Simulation summary

| compound | space group | case | theory | result |
|---|---|---|---|---|
| InAgGeSe4 | I-4 | mobile holes (h⁺) | HSE06 + spin-orbit coupling | maximum power factor divided by relaxation time at room temperature 22 ×10¹⁰ W/(m K² s); maximum power factor divided by relaxation time at 600 K 39 ×10¹⁰ W/(m K² s); maximum power factor divided by relaxation time at 900 K 45 ×10¹⁰ W/(m K² s) |
| Mn2CoSiO4 | Cm | at a temperature of 300 K | r²SCAN+U | size of cubic forces relative to harmonic forces in per cent for classical thermal motion 17; percent of heat-carrying phonon scattering due to four-phonon processes 13; tunnelling contribution as a percentage of thermal conductivity 8 |